Simulation summary

orthorhombic VCoSi in Pnma, #62; r2SCAN; incompressibility 194 GPa
trigonal Sn2Sb2Te5 in P-3m1, #164; r2SCAN+rVV10; incompressibility 36 GPa
tetragonal Ca3SnTe4 in P4/mmm, #123; r2SCAN+rVV10; incompressibility 43 GPa
Sc5SiSe4 in I4/m; PBEsol; incompressibility 87 GPa
Pt4Ag in R-3m; r2SCAN; incompressibility 229 GPa
cubic Zr3Cd2O in P4132, #213; r2SCAN; incompressibility 128 GPa
hexagonal SrAl9ZrO15(BO3) in P63/m, #176; r2SCAN; incompressibility 216 GPa
CoNi4H in P2/m; r2SCAN; incompressibility 215 GPa
BiGaS3 in P21/m; r2SCAN+rVV10; incompressibility 28 GPa
monoclinic CoNbO4 in C2/m, #12; r2SCAN+U; incompressibility 193 GPa
monoclinic Ba3Mn2RuO9 in C2/m, #12; r2SCAN+U; incompressibility 107 GPa
rhombohedral MgZrN2 in R-3m, #166; r2SCAN; incompressibility 190 GPa
rock-salt YSe in Fm-3m, #225; r2SCAN; incompressibility 85 GPa [measured: bulk modulus = 82 GPa]
Mg4V2O9 in P-3c1; r2SCAN; incompressibility 169 GPa
orthorhombic Zr3NbC4 in Cmmm, #65; r2SCAN; incompressibility 251 GPa
orthorhombic HfNiGe in Pnma, #62; PBEsol; incompressibility 175 GPa
aluminate sodalite Cd4Al6O12Te; r2SCAN; incompressibility 107 GPa
orthorhombic CaGaP in Pnma, #62; r2SCAN+rVV10; incompressibility 60 GPa
orthorhombic LiBa2Al(CN2)4 in P212121, #19; r2SCAN+rVV10; incompressibility 50 GPa
orthorhombic RbLaCdTe3 in Cmcm, #63; r2SCAN+rVV10; incompressibility 20 GPa
Ni2V4O9 in P1; r2SCAN+U; incompressibility 204 GPa
tetragonal Y2Ir5P2 in P4/mmm, #123; r2SCAN; incompressibility 202 GPa
orthorhombic Hf3Cu4Ga4 in Immm, #71; r2SCAN; incompressibility 143 GPa
tetragonal MnInAlS4 in I-4, #82; r2SCAN+rVV10; incompressibility 42 GPa